r2SCAN on HSE06 geometries predicts that a Tc-for-Al substitution in AlN (aluminium nitride) (charge -1, spin 5/2, about C3v symmetry, nucleus: Al with 4 N at 1.89 Å, 5.05 Å from the atom with the most spin) has a ²⁷Al quadrupolar coupling constant of 0.79 MHz and a local spin population from Voronoi analysis of 0.006 electrons.
HSE06 predicts that a Ga-for-Al substitution neighboring the O vacancy in theta-aluminium oxide (charge -1, spin 1/2, on the Al site with 4 O at a mean 1.77 Å and the O site with 3 Al at a mean 1.79 Å, about C1 symmetry, nucleus: Al with 5 O at 1.89 to 2.05 Å, with the most spin) (remark: the sign means little, as η is near 1) has a ²⁷Al quadrupolar coupling constant of -4.51 MHz and an EFG asymmetry parameter η of 0.96.